| Compound | Space group | Case | Functional | DOS near E_F (about ±0.2 eV) [states/eV per atom] |
|---|---|---|---|---|
| La₂PtAlSn₂ | Imm2 | +2.4% biaxial strain in the (001) plane | r2SCAN meta-GGA | 0.612 |